DFT results

When the (110) surface of rock-salt NaBr [Fm-3m] (12.6 Å film) is calculated with HSE06@PBE, the E_vac − E_VBM is 6.83 eV.
We ran r2SCAN meta-GGA on the (111) facet of cubic strontium fluoride (13.2 Å film) and found that its mean nearest-neighbour distance is 2.497 Å, its distance between the top and bottom atomic planes of the slab is 11.67 Å and its shortest interatomic distance d_min is 2.491 Å.
We ran WC on the Zr_Hf⁰ defect in HfZr4 [#187] (40-atom cell) and found that its average DOS within approximately ±0.4 eV of the Fermi level is 1.171 states/eV per atom.
We ran PBE+D3(BJ) on the S_Mo⁰ defect (site 2 of 2) in SnMo3S8 [#187] (36-atom cell, from the pure elements) and found that its ΔEf is 5.17 eV.